Calculated properties

- Pd13Pt3 (No. 38): r2SCAN+SOC magneto-crystalline anisotropy energy density K_MCA 0.22 MJ/m³, MAE 0.021 meV per magnetic atom
- ZnAu2Cl8 (No. 15): r2SCAN+rVV10 electric field gradient (EFG) V_zz at gold nuclei -4.06 ×10²¹ V/m², η of the EFG at Au 0.78
- Y2Pt3AgGe4 (P-4m2): r²SCAN electric field gradient (EFG) V_zz at silver nuclei -0.09 ×10²¹ V/m²
- PSe (No. 12): r2SCAN+rVV10 √⟨u²⟩ per Cartesian component for P at 0 K 0.056 angstrom, √⟨u²⟩ per Cartesian component for Se at 0 K 0.052 angstrom
- CrCoAs2 (Pmn21): r2SCAN+SOC m_L(Cr) with spins along the a direction -0.005 Bohr magnetons, m_L(Co) with spins along the a direction 0.046 Bohr magnetons, orbital moment μ_L of Cr for spins parallel to the c axis -0.004 Bohr magnetons
- cubic scandium nitride, Hf_Sc center, in the growth regime where the defect forms most readily: r2SCAN with HSE06 band edges (remark: further charges may be stable; Its formation energy is below zero at every Fermi level, so either the crystal takes up this defect in bulk, or a competing phase that would limit it isn't listed) energy of defect formation with the Fermi level at the gap centre -0.85 eV
- FeCoPt6 (No. 123): r²SCAN Fe 3d PDOS at E_F (states/eV/Fe atom) 0.50, Co 3d PDOS at E_F (states/eV/Co atom) 0.54, Pt 5d PDOS at E_F (states/eV/Pt atom) 0.83
- CaRh2O6 (No. 162): r²SCAN T_CW 207 K
- IrCuGa2 (No. 67), Mössbauer hyperfine parameters of 193Ir: r²SCAN iridium quadrupole splitting Δ -1.19 mm/s, electric field gradient (EFG) V_zz at iridium nuclei -7.69 ×10²¹ V/m², η of the EFG at Ir 0.06
- CoIrGe (Pnma): r2SCAN+SOC orbital moment μ_L of Co for spins parallel to the c axis 0.039 Bohr magnetons, orbital moment μ_L of Ir for spins parallel to the c axis -0.012 Bohr magnetons, orbital magnetic moment of cobalt with spins along the b axis 0.056 Bohr magnetons, orbital magnetic moment of iridium with spins along the b axis -0.008 Bohr magnetons
- CuMg14AlO16 (No. 123): GW (G0W0 from r2SCAN) calculated energy gap 3.41 eV
- NaCoCl4 (No. 2): HSE06 maximum absolute site-projected moment within Co spheres 3.02 Bohr magnetons, maximum absolute site-projected moment within Cl spheres 0.18 Bohr magnetons
- MgIn2GeN4 (I-42m): r²SCAN (remark: signs depend on the cell's orientation) frequency-doubling coefficient d14 -0.82 pm/V
- CuMnPdO4 (No. 74): r2SCAN+SOC orbital moment μ_L of Mn for spins parallel to the c axis -0.018 Bohr magnetons
- LiBa2OsN4 (P21/m): r²SCAN electric field gradient (EFG) V_zz at osmium nuclei -4.21 ×10²¹ V/m², η of the EFG at Os 0.18
- AuInZrTe3 (No. 11), Mössbauer hyperfine parameters of 197Au: r2SCAN+rVV10 gold quadrupole splitting Δ 0.44 mm/s, electric field gradient (EFG) V_zz at gold nuclei 4.05 ×10²¹ V/m², η of the EFG at Au 0.42
- Sm5DyN6 (C2/m): r²SCAN formation energy relative to the convex hull 6 meV atom⁻¹
- Sc4Pt3Au (No. 166): r²SCAN electric field gradient (EFG) V_zz at gold nuclei -0.47 ×10²¹ V/m², η of the EFG at Au 0.00, magnitude of the Au quadrupole coupling constant 6.24 MHz, highest zero-field quadrupole resonance frequency of the Au nuclei 3.12 MHz
- BaIr2In9 (No. 191): r²SCAN electric field gradient (EFG) V_zz at iridium nuclei -1.00 ×10²¹ V/m², η of the EFG at Ir 0.00
- Co2MnO6 (No. 12): HSE06 calculated min. direct gap 2.40 eV
- Mg6Ir2Pd (No. 164), neutral Vac_Ir center, μ_Ir at the Ir-rich limit: r²SCAN unrelaxed formation energy E_f 2.22 eV
- junction between AlN and InAlN (In content 37.5%) on GaN(0001): HSE06+SOC (remark: this method failed a lab check: barrier for holes) hole barrier from the first layer into the second layer -0.385 eV
- orthorhombic vanadium pentoxide (No. 59), mobile holes (h⁺): HSE06+SOC Seebeck coefficient (1e+19 cm⁻³ doping, 900 K) 642 uV/K, Seebeck coefficient (1e+20 cm⁻³ doping, 900 K) 444 uV/K
- MgAlO(PO4) (No. 14), mobile holes (h⁺): r2SCAN+SOC (remark: The holes are so heavy that they may hop rather than move in bands, which the calculation assumes) peak thermoelectric power factor per relaxation time at 600 K 16 ×10¹⁰ W/(m K² s)
- Sc4Cu2AuZn (R-3m), 197Au Mössbauer spectrum: r²SCAN gold quadrupole splitting Δ 0.06 mm/s, electric field gradient (EFG) V_zz at gold nuclei 0.52 ×10²¹ V/m², η of the EFG at Au 0.00
- Al0.5N0.5 glass, Ir_Al center, site-averaged: HSE06 (remark: this method missed its lab check in oxides; a learned potential made the glass) vertical defect level above E_v, charge state -2 to -1 1.50 eV, -2 → -1 charge transition level below the conduction band bottom, atoms fixed in the relaxed structure of charge state -2 2.04 eV
- CoPt9Ga2 (P4/mmm): r2SCAN+SOC magneto-crystalline anisotropy energy density K_MCA 0.35 MJ/m³, MAE 0.39 meV per magnetic atom, anisotropy field 3.7 T, κ (magnetic hardness) 2.79, theoretical (BH)_max 11 kJ/m³
- SrAs2S4 (P1): r2SCAN+rVV10 √⟨u²⟩ per Cartesian component for Sr at 298 K 0.131 angstrom, √⟨u²⟩ per Cartesian component for As at 298 K 0.130 angstrom, √⟨u²⟩ per Cartesian component for S at 298 K 0.139 angstrom
- MoPt9In2 (No. 123): r2SCAN+SOC magneto-crystalline anisotropy energy density K_MCA 0.37 MJ/m³, MAE 0.44 meV per magnetic atom
- MgZrAuIn (Pmmm): r²SCAN electric field gradient (EFG) V_zz at gold nuclei 13.4 ×10²¹ V/m², η of the EFG at Au 0.65, magnitude of the Au quadrupole coupling constant 177 MHz, highest zero-field quadrupole resonance frequency of the Au nuclei 94.8 MHz
- SrB12H12 (strontium dodecahydro-closo-dodecaborate) (No. 159), temperature: 300 K: r²SCAN lattice thermal conductivity κ_L of an individual 100 nm crystallite along the a axis 1.2 W/m·K, intragrain lattice thermal conductivity along b for a grain size of 100 nm 1.2 W/m·K, c-axis lattice thermal conductivity of a single 100 nm grain 1.6 W/m·K
- Mg6Pd2Au (No. 164): r²SCAN magnitude of the Au quadrupole coupling constant 52.0 MHz, highest zero-field quadrupole resonance frequency of the Au nuclei 26.0 MHz